Calculated properties

Formula  Space group  Case  Method  Remark  Result
In2Ga3P5  I-4m2  (100) surface, 7.9 Å film  HSE06  -  ⟨d_NN⟩ 2.398 Å; height difference between the highest and lowest nuclei in the film 6.737 Å; minimum distance between any two atoms 2.327 Å
Ge1 Nb1 Pd1  Pnma  -  r2SCAN  -  Debye temperature Θ_D from the average sound velocity 350.0 K
Mo1 Se8 Ti2 W1  Imm2  Pb-for-Ti substitution, 1/4 substitution  SG4  doubtful: it includes the strain energy of another functional's geometry  energy of substitution 4.31 eV
Au2 Cu3 In1  P-62m  -  PET-OMat-S (machine-learned potential)  without LO-TO splitting  highest optical phonon frequency at Γ 194 1/cm